First-principles data

MoGeAs in P3212 / MACE-MPA-0 (machine-learned potential) / elastic constant C44: 34.88 GPa / Poisson's ratio (Hill average): 0.340 / longitudinal speed of sound in a polycrystal: 4.979 km/s / transverse speed of sound in a polycrystal: 2.451 km/s / elastic Debye temperature: 328.7 K
AlSbSiS in P3m1, trigonal / MACE-MPA-0+D3(BJ) (machine-learned potential) / elastic constant C44: 8.76 GPa / Poisson's ratio (Hill average): 0.333
CsZnTlF4 in I4mm, tetragonal / PET-MAD-S 1.6 (machine-learned potential) / elastic constant C44: 2.25 GPa / Poisson's ratio (Hill average): 0.374
Zr2RuRh in Fm-3m / SG4 / elastic constant C44: 60.93 GPa / Poisson's ratio (Hill average): 0.389 / longitudinal speed of sound in a polycrystal: 5.149 km/s / transverse speed of sound in a polycrystal: 2.196 km/s / elastic Debye temperature: 287.0 K
HfAuGa in F-43m, cubic / DFT (PBEsol) / elastic constant C44: 73.01 GPa / Poisson's ratio (Hill average): 0.320 / longitudinal speed of sound in a polycrystal: 4.117 km/s / transverse speed of sound in a polycrystal: 2.116 km/s / elastic Debye temperature: 260.9 K
Ba2SrMn2O8 in R-3m, rhombohedral / PET-OMat-S (machine-learned potential) / elastic constant C44: 27.64 GPa / highest zone-centre vibration of the computed cell: 842.4 cm⁻¹ / Poisson's ratio (Hill average): 0.322 / longitudinal speed of sound in a polycrystal: 4.667 km/s / transverse speed of sound in a polycrystal: 2.394 km/s / elastic Debye temperature: 318.6 K
ordered InP0.125As0.625Sb0.25 in R3m, rhombohedral / PET-OMAD-S+D3(BJ) (machine-learned potential) / elastic constant C44: 19.96 GPa / Poisson's ratio (Hill average): 0.319 / Vickers hardness (empirical estimate): 3.472 GPa / longitudinal speed of sound in a polycrystal: 3.888 km/s / transverse speed of sound in a polycrystal: 2.005 km/s / elastic Debye temperature: 218.9 K
Ag2CdSiO4 in I-42m, tetragonal / SevenNet-0 (machine-learned potential) / elastic constant C44: 5.89 GPa / Poisson's ratio (Hill average): 0.435 / longitudinal speed of sound in a polycrystal: 4.346 km/s / transverse speed of sound in a polycrystal: 1.471 km/s / elastic Debye temperature: 202.8 K
Bi4Sb2S3 in P-3m1, trigonal / PET-MAD-S 1.6+D3(BJ) (machine-learned potential) / elastic constant C44: 30.05 GPa / Poisson's ratio (Hill average): 0.294
MgYCu2Ga2 in P-3m1, trigonal / PET-OMat-S (machine-learned potential) / elastic constant C44: 41.83 GPa / Poisson's ratio (Hill average): 0.263 / longitudinal speed of sound in a polycrystal: 4.769 km/s / transverse speed of sound in a polycrystal: 2.703 km/s / elastic Debye temperature: 343.2 K
ordered Sn0.75Ge0.25S0.5Se1.5 in P3m1, trigonal / DFT-LDA / elastic constant C44: 11.13 GPa / Poisson's ratio (Hill average): 0.276
Nb4W3Mo2 in P-3m1, trigonal / PET-OMAD-S (machine-learned potential) / elastic constant C44: 83.49 GPa / Poisson's ratio (Hill average): 0.347 / longitudinal speed of sound in a polycrystal: 5.023 km/s / transverse speed of sound in a polycrystal: 2.434 km/s / elastic Debye temperature: 320.8 K
Zr6Ti4MgAg in I4/mmm / PET-MAD-S 1.6 (machine-learned potential) (remark: doubtful: it relaxed to a cell whose proportions differ from the given one's by over 8%) / elastic constant C44: 46.90 GPa / Poisson's ratio (Hill average): 0.370
Nb3Ti2Mo4 in P-3m1, trigonal / DFT (PBEsol) / elastic constant C44: 66.19 GPa / Poisson's ratio (Hill average): 0.390 / longitudinal speed of sound in a polycrystal: 5.505 km/s / transverse speed of sound in a polycrystal: 2.338 km/s / elastic Debye temperature: 312.1 K
BaY2ZnSe5 in I4/mcm, tetragonal / PET-MAD-S 1.6 (machine-learned potential) / elastic constant C44: 29.00 GPa / Poisson's ratio (Hill average): 0.280 / longitudinal speed of sound in a polycrystal: 4.187 km/s / transverse speed of sound in a polycrystal: 2.316 km/s / elastic Debye temperature: 261.9 K
CuInGe2O6 in R3, rhombohedral / SevenNet-0 (machine-learned potential) / elastic constant C44: 52.96 GPa / Poisson's ratio (Hill average): 0.307 / longitudinal speed of sound in a polycrystal: 5.912 km/s / transverse speed of sound in a polycrystal: 3.118 km/s / elastic Debye temperature: 470.5 K
BeCdSn2As4 in I-4, tetragonal / DFT (PBEsol) / elastic constant C44: 40.98 GPa / Poisson's ratio (Hill average): 0.279 / longitudinal speed of sound in a polycrystal: 4.302 km/s / transverse speed of sound in a polycrystal: 2.380 km/s / elastic Debye temperature: 270.6 K
Y3CuZn2Al3 in P-62m, hexagonal / PET-OMAD-S (machine-learned potential) / elastic constant C44: 67.51 GPa / Poisson's ratio (Hill average): 0.240 / longitudinal speed of sound in a polycrystal: 5.124 km/s / transverse speed of sound in a polycrystal: 2.996 km/s / elastic Debye temperature: 369.2 K
NbW2AlN4 in P3m1 / PET-OMat-S (machine-learned potential) (remark: doubtful: the cell is unstable against strain in DFT) / elastic constant C44: 12.30 GPa / Poisson's ratio (Hill average): 0.431
Ti2VNi in P4/mmm, tetragonal / HSE06 hybrid DFT / elastic constant C44: 56.45 GPa
Hg3S2Se in R3m, rhombohedral / DFT (PBEsol) / elastic constant C44: 12.73 GPa / Poisson's ratio (Hill average): 0.378 / longitudinal speed of sound in a polycrystal: 3.135 km/s / transverse speed of sound in a polycrystal: 1.387 km/s / elastic Debye temperature: 156.3 K
ordered Hg0.25Zn0.75Se0.75Te0.25 in P3m1, trigonal / PET-OMat-S (machine-learned potential) / elastic constant C44: 17.72 GPa / Poisson's ratio (Hill average): 0.319 / longitudinal speed of sound in a polycrystal: 3.485 km/s / transverse speed of sound in a polycrystal: 1.795 km/s / elastic Debye temperature: 200.3 K
Mg3Zn2HgS6 in P3m1, trigonal / PET-OMat-S (machine-learned potential) / elastic constant C44: 18.38 GPa / Poisson's ratio (Hill average): 0.340 / longitudinal speed of sound in a polycrystal: 4.852 km/s / transverse speed of sound in a polycrystal: 2.392 km/s / elastic Debye temperature: 282.2 K
PdMn8 in I4/mmm, tetragonal / PET-OMat-S (machine-learned potential) / elastic constant C44: 111.2 GPa / Poisson's ratio (Hill average): 0.015 / longitudinal speed of sound in a polycrystal: 4.179 km/s / transverse speed of sound in a polycrystal: 2.932 km/s / elastic Debye temperature: 414.1 K
InAl2PAs2 in I-4m2, tetragonal / PET-MAD-S 1.6 (machine-learned potential) / elastic constant C44: 48.42 GPa / Poisson's ratio (Hill average): 0.266 / Vickers hardness (empirical estimate): 5.594 GPa / longitudinal speed of sound in a polycrystal: 5.344 km/s / transverse speed of sound in a polycrystal: 3.017 km/s / elastic Debye temperature: 347.5 K
MgGa2GeN4 in I-42m, tetragonal / PET-OMAD-S (machine-learned potential) / elastic constant C44: 130.7 GPa / Poisson's ratio (Hill average): 0.278 / longitudinal speed of sound in a polycrystal: 7.326 km/s / transverse speed of sound in a polycrystal: 4.061 km/s / elastic Debye temperature: 595.5 K
Ag2Au2SnSb in P4mm, tetragonal / MACE-MPA-0 (machine-learned potential) / elastic constant C44: 16.58 GPa / Poisson's ratio (Hill average): 0.403 / longitudinal speed of sound in a polycrystal: 2.895 km/s / transverse speed of sound in a polycrystal: 1.169 km/s / elastic Debye temperature: 142.3 K
Al2CO (aluminum monoxycarbide) in R-3m, rhombohedral / PET-OMAD-S+D3(BJ) (machine-learned potential) / elastic constant C44: 107.3 GPa / Poisson's ratio (Hill average): 0.229 / longitudinal speed of sound in a polycrystal: 10.38 km/s / transverse speed of sound in a polycrystal: 6.158 km/s / elastic Debye temperature: 950.7 K
Cu2HgPbTe4 in I-42m, tetragonal / PET-OMAD-S (machine-learned potential) / elastic constant C44: 18.13 GPa / Poisson's ratio (Hill average): 0.370 / longitudinal speed of sound in a polycrystal: 3.010 km/s / transverse speed of sound in a polycrystal: 1.368 km/s / elastic Debye temperature: 147.1 K
Sc4MoAl3 in I4/mmm / PET-OMat-S (machine-learned potential) / elastic constant C44: 74.38 GPa / Poisson's ratio (Hill average): 0.285 / longitudinal speed of sound in a polycrystal: 5.968 km/s / transverse speed of sound in a polycrystal: 3.272 km/s / elastic Debye temperature: 405.5 K
CdTi4SnC2 in P-6m2 / PET-OMat-S (machine-learned potential) / elastic constant C44: 52.00 GPa / Poisson's ratio (Hill average): 0.256 / longitudinal speed of sound in a polycrystal: 5.914 km/s / transverse speed of sound in a polycrystal: 3.389 km/s / elastic Debye temperature: 453.0 K
ordered MgIn1.5Al0.5O4 in R-3m, rhombohedral / PET-OMAD-S (machine-learned potential) / elastic constant C44: 56.91 GPa / Poisson's ratio (Hill average): 0.330 / longitudinal speed of sound in a polycrystal: 6.353 km/s / transverse speed of sound in a polycrystal: 3.200 km/s / elastic Debye temperature: 466.5 K